Simulation summary

At the r2SCAN+rVV10 level, a full inhibitor layer of ethanol (bound by EtOH → C2H5O* + H*) on clean (001) surface of C54-TiSi2 (lateral cell area 1.57 nm², 5.1 molecules per square nanometre) (remark: the slab has a lower form) shows a mean length of the O-Ti bonds to the surface of 1.80 Å, a mean Bader charge of a molecule's largest adsorbed fragment of -0.55 e and a change in the cell's dipole moment from the uninhibited surface (positive if its positive end points outward) of 0.39 e Å.

At the r2SCAN+rVV10 level, an inhibitor layer of butylphosphonic acid (bound by BuPO3H2 → PC4H10O3* + ½ H2) on bare TiN(100) (1.78 nm² cell, 0.6 molecules per nm²) (remark: its electronic state is in doubt) shows a mean length of the O-Ti bonds to the surface of 2.08 Å, a mean Bader charge of a molecule's largest adsorbed fragment of -0.78 e and a change in the cell's dipole moment from the uninhibited surface (positive if its positive end points outward) of -0.03 e Å.